DFT results

We ran a learned potential, on a structure that it relaxed and DFT didn't on ordered inverse spinel Zn2SnO4 [P4122] (partner: Pt(111)) and found that its work of adhesion to Pt(111) from a machine-learning potential (structure relaxed with the potential, not with DFT) is 1.11 J/m², its wetting ratio with the platinum (111) surface predicted by a machine-learning force field on a geometry optimised by that force field and not by DFT is 0.25 and its interface energy with Pt(111) from a machine-learned potential (structure relaxed with that potential, not DFT) is 2.45 J/m².